HSE06 hybrid DFT run on monoclinic HfO2, lutetium–carbon defect pair (Lu_Hf–C_O), charge +2, spin 1/2, on the O site with 3 Hf at a mean 2.08 Å, about C1 symmetry, nucleus: Hf with 7 O at 2.08 to 2.20 Å, 2.91 Å from the atom with the most spin (remark: the isotropic part lacks core polarization) finished: A_iso(¹⁷⁷Hf) = 19.6 MHz, ¹⁷⁷Hf anisotropic hyperfine parameter b (A∥ = a + 2b) = 2.09 MHz